Computed values

Task: estimate the harmonic transition-state theory on r2SCAN+rVV10//rev-vdW-DF2 result for BH3* dissociation to BH2* + H* on O/Mo(110) with 10.7 O atoms/nm² (supercell area of 1.12 nm²) (remark: the same calculation in rev-vdW-DF2 missed its lab check on clean surfaces' barriers; the layer has a lower arrangement that the search missed; the barrier may be far too high, as the path may not begin at the reactant's lowest pose; the layer rearranges into a higher form than its reference, and a lower one may exist; the barrier may be too low, as DFT didn't follow the whole path).
Answer: log10 of the forward rate constant in s⁻¹ at 200 °C 5.1, log10 of the forward rate constant in s⁻¹ at 300 °C 6.5 and log10 of the forward rate constant in s⁻¹ at 400 °C 7.4

Q: What does harmonic transition-state theory on rev-vdW-DF2 give for the reaction Ru(C2H5)Cp(CO)2* → Ru(cyclo[CCHCHCHCH])(C2H5)(CO)2* + H* on Ru(10-15) (remark: this method missed its lab check on barriers)?
A: The log10 of the forward rate constant in s⁻¹ at 200 °C is 9.5, the log10 of the forward rate constant in s⁻¹ at 300 °C is 10.1, the log10 of the forward rate constant in s⁻¹ at 400 °C is 10.4, the log10 kb (s⁻¹ per site, unit coverages) at 300 °C is -5.5 and the log10 of the probability of reaction per surface impingement from the gas at 300 °C is 0.0.